Simulation summary

Calculations on cubic Ba3 Cd1 O12 Ti4(1 0 0) surface [Im-3m] with r²SCAN yield a γ_surf of 0.99 J/m2.
With r²SCAN, we obtain for tetragonal Ga1 Sb1 Si1(1 1 2) surface [P4_12_12] a γ_surf of 0.76 J/m2.
Calculations on Co4Ga2O9 [P-3c1] with r²SCAN yield a bulk elastic modulus of 260 GPa.
Calculations on Pt2HfS6 [P3m1] with r2SCAN+rVV10 yield a calculated density of 6.92 g cm⁻³, an E_hull (compound itself excluded from the hull) of 8 meV per atom and a cohesive energy Ec of 5.04 eV/atom.
With HSE06, we obtain for monoclinic La1 Mg1 N4 Nb1 Zn1 [Cc] a calculated band gap of 2.47 eV.
With r²SCAN, we obtain for orthorhombic B1 Co2 Ni1(1 0 0) surface [Pnma] a γ_surf of 2.74 J/m2.
Calculations on PbGeTeSe [R3m] with r2SCAN+rVV10 yield a volume of 28.3 Å^3/atom.
Calculations on cubic N4 W1 Zn3 [P-43m] with r²SCAN yield a calculated lowest direct bandgap of 2.74 eV.